Simulation summary

Formula  Space group  System  Functional  Surface energy γ [J/m²]  expt.
molybdenum(IV) telluride  Cmce, #64  (001) face, top layer Te, then Mo, pattern: 1 of 2 that end so  r2SCAN+rVV10  0.17  -
NaAlI4  Pnma  (011) surface, ending in I over I and I  r2SCAN+rVV10  0.11  -
Ti3GeN  Cmcm  (010) surface, ending in Ge over 2 Ti  r2SCAN meta-GGA  2.28  -
KAuS2O8  C2/c, #15  (010) face, top layer 2 O, then 2 O and 2 O  r2SCAN meta-GGA  0.11  -
lanthanum magnesium oxide (La2MgO4)  Cmce, #64  (111) face, top layer O, then La, La, O and O  r2SCAN meta-GGA  1.20  -
Ba6O5F  C2/m  (131) surface, ending in Ba6O5F over Ba6O5F  r2SCAN meta-GGA  0.35  -
calcium tin oxide (Ca3Sn2O7)  Cmc21, #36  (110) face, top layer O (out of CaO), then Ca (out of CaO) and SnO2  r2SCAN meta-GGA  1.30  -
scandium sulfide (Sc4S)  R-3m, #166  (01-15) face, top layer Sc, then Sc2S  r2SCAN meta-GGA  0.95  -
copper  R-3m, #166  (10-11) face, top layer Cu, then Cu and Cu  r2SCAN meta-GGA  1.64  Cu (Fm-3m): mean surface energy = 1.7 J/m² (approximate, solid-vapour)
Mn3Au11  C2/m  (20-1) surface, ending in half a plane of Au over half a plane of Au, half a plane of Au, Au, Au and Mn  r2SCAN meta-GGA  1.20  -
AgCoPtO4  Imma  (110) surface, ending in half a plane of Ag over O  r2SCAN+U  1.46  -
Sc8C2N3  C2/m, #12  (001) face, top layer a half layer of N, then 3 Sc  r2SCAN meta-GGA  1.79  -
Nd2NCl3  Pbcn  (110) surface, ending in half a plane of Cl over Cl  r2SCAN meta-GGA  0.39  -
rubidium manganese chloride (Rb3Mn2Cl7)  I4/mmm, #139  (101) face, top layer a half layer of Rb, then Cl, Rb and Cl  r2SCAN+U+rVV10  0.32  -
cerium diantimonide  Cmce, #64  (111) face, top layer Sb, then Ce and Ce  r2SCAN+rVV10  0.96  -
lanthanum nickel oxide (La2NiO4)  P42/ncm, #138  (100) face, top layer a half layer of O, then O  r2SCAN+U  1.08  -
Hg4Ag5P8Cl5  C2/m, #12  (001) face, top layer a half layer of Ag, then 2 Cl  r2SCAN meta-GGA  0.38  -
scandium iridium silicide (ScIr3Si7)  R-3c, #167  (10-11) face, top layer a half layer of IrSi, then Si, Si, IrSi and Sc  r2SCAN meta-GGA  1.94  -
SrZnTi2O6  C2/c  (110) surface, ending in O over Sr  r2SCAN meta-GGA  0.76  -
ErZn2 intermetallic  Imma, #74  (011) face, top layer ErZn, then Zn  r2SCAN meta-GGA  1.15  -
Pr2Co2I  P63/mmc  (0001) surface, ending in half a plane of I over Pr  r2SCAN+rVV10  0.56  -
barium scandium oxide (Ba2ScO4)  I4/mmm, #139  (001) face, top layer O, then Ba  r2SCAN meta-GGA  0.52  -
MgCd2S3  Cmc21  (110) surface, ending in MgCdS2 over Cd2S2  r2SCAN meta-GGA  0.53  -
alpha-Ta3P  -  (001) face, top layer a half layer of TaP, then 2 Ta  r2SCAN meta-GGA  2.67  -